compound; space group; system; functional; remark; result
ScRh4Al3; Pmmm; -; PET-OMat-S (machine-learned potential); -; lowest optical phonon at the zone centre (negative if imaginary) 105.7 cm⁻¹
Ta2Cr; I4/mmm; +0.5% uniaxial strain along [110]; HSEsol+SOC; -; "density of states within about 0.2 eV of the Fermi level 0.731 states/eV per atom; mean Fermi velocity 4.791 10⁵ m/s; energy relative to the unstrained cell 0.018 meV/atom; uniaxial stress, positive in tension 0.129 GPa"
In2AlPAs2; Imm2; -; rev-vdW-DF2; doubtful: it includes the strain energy of another functional's geometry; formation energy -0.30 eV per atom
FePd8Cu2; C2/m; -2% biaxial strain in the (001) plane; EAM (force field); -; "energy relative to the unstrained cell 8.610 meV/atom; mean in-plane stress, positive in tension -4.939 GPa"